| formula | space group | system | theory | remark | result |
|---|---|---|---|---|---|
| NbTi2Al6 | C222 | same cell size and shape as NbW2Al6 | DFT (PBEsol) | - | mean density of states in a window of roughly ±0.2 eV centred on EF 1.074 states/eV per atom |
| Fe3GaN | Pm-3m | - | DFT (PBE) | doubtful: a missing or small moment may come from starting with too little spin, or none | mean density of states in a window of roughly ±0.2 eV centred on EF 1.079 states/eV per atom |
| Li2MgSb | P4/mmm | same cell size and shape as Li2MgBi | r2SCAN meta-GGA | - | mean density of states in a window of roughly ±0.2 eV centred on EF 0.192 states/eV per atom; mean magnitude of the group velocity on the Fermi surface 8.653 10⁵ m/s |
| LaAu | Cmcm | - | DFT (PBE) | - | mean density of states in a window of roughly ±0.2 eV centred on EF 0.726 states/eV per atom; mean magnitude of the group velocity on the Fermi surface 4.391 10⁵ m/s |